Within r2SCAN+rVV10, Ba8SrSb6 (R-3, no. 148) is found to have a bulk over shear modulus of 2.19, a longitudinal sound speed of 3.10 km/s, a transverse sound speed of 1.65 km/s, a mean sound speed of 1.84 km/s, a Debye temperature of 156 K and a minimum lattice thermal conductivity of 0.29 W/(m K).
Within DFT (r2SCAN), Sc12Co5Ga (Immm, no. 71) (remark: metallic, and in good metals electrons carry most of the heat) is found to have a bulk over shear modulus of 1.90, a longitudinal sound speed of 5.41 km/s, a transverse sound speed of 3.01 km/s, a mean sound speed of 3.35 km/s, a Debye temperature of 373 K and a minimum lattice thermal conductivity of 0.89 W/(m K).
Within DFT (r2SCAN), LaPt4Cu (P-6m2, no. 187) (remark: metallic, and in good metals electrons carry most of the heat) is found to have a bulk over shear modulus of 3.00, a longitudinal sound speed of 4.15 km/s, a transverse sound speed of 1.99 km/s, a mean sound speed of 2.24 km/s, a Debye temperature of 254 K and a minimum lattice thermal conductivity of 0.66 W/(m K).
Within DFT (r2SCAN), Hf2Pd3Zn2 (C2/m) (remark: metallic, and in good metals electrons carry most of the heat) is found to have a bulk over shear modulus of 2.91, a longitudinal sound speed of 4.11 km/s, a transverse sound speed of 1.99 km/s, a mean sound speed of 2.24 km/s, a Debye temperature of 261 K and a minimum lattice thermal conductivity of 0.69 W/(m K).
Ba3Rh2HfO9 (P-3m1, no. 164) was studied in DFT (r2SCAN) (remark: metallic, and in good metals electrons carry most of the heat), where its bulk over shear modulus equals 2.05, its longitudinal sound speed equals 6.05 km/s, its transverse sound speed equals 3.29 km/s, its mean sound speed equals 3.67 km/s, its Debye temperature equals 460 K and its minimum lattice thermal conductivity equals 1.2 W/(m K).
Within DFT (r2SCAN), CaGd2O4 (Fd-3m, no. 227) is found to have a bulk over shear modulus of 2.48, a longitudinal sound speed of 5.40 km/s, a transverse sound speed of 2.76 km/s, a mean sound speed of 3.10 km/s, a Debye temperature of 362 K and a minimum lattice thermal conductivity of 0.94 W/(m K).
Within DFT (r2SCAN), MoCoSi (Pnma) (remark: metallic, and in good metals electrons carry most of the heat) is found to have a bulk over shear modulus of 2.09, a longitudinal sound speed of 7.10 km/s, a transverse sound speed of 3.84 km/s, a mean sound speed of 4.28 km/s, a Debye temperature of 550 K and a minimum lattice thermal conductivity of 1.5 W/(m K).
Within DFT (r2SCAN), β-CaB4O7 is found to have a bulk over shear modulus of 1.17, a longitudinal sound speed of 9.61 km/s, a transverse sound speed of 6.08 km/s, a mean sound speed of 6.68 km/s, a Debye temperature of 992 K and a minimum lattice thermal conductivity of 3.0 W/(m K).
Within DFT (r2SCAN), NiAs-type MnSe is found to have a bulk over shear modulus of 2.10, a longitudinal sound speed of 4.50 km/s, a transverse sound speed of 2.43 km/s, a mean sound speed of 2.71 km/s, a Debye temperature of 299 K and a minimum lattice thermal conductivity of 0.71 W/(m K). Experimentally, MnSe (cubic, Fm-3m) has a Debye temperature of 360 K.
Within DFT (r2SCAN), Ca3GaP3 (Pnma) is found to have a bulk over shear modulus of 1.53, a longitudinal sound speed of 5.88 km/s, a transverse sound speed of 3.47 km/s, a mean sound speed of 3.85 km/s, a Debye temperature of 404 K and a minimum lattice thermal conductivity of 0.89 W/(m K).
Within DFT (r2SCAN), Ba2AlGe2 (C2/m, no. 12) (remark: metallic, and in good metals electrons carry most of the heat) is found to have a bulk over shear modulus of 1.61, a longitudinal sound speed of 3.85 km/s, a transverse sound speed of 2.25 km/s, a mean sound speed of 2.49 km/s, a Debye temperature of 236 K and a minimum lattice thermal conductivity of 0.47 W/(m K).
Within DFT (r2SCAN), Sr2Ag4ZnSn3 (P-4m2, no. 115) (remark: metallic, and in good metals electrons carry most of the heat) is found to have a bulk over shear modulus of 3.27, a longitudinal sound speed of 3.39 km/s, a transverse sound speed of 1.58 km/s, a mean sound speed of 1.78 km/s, a Debye temperature of 182 K and a minimum lattice thermal conductivity of 0.43 W/(m K).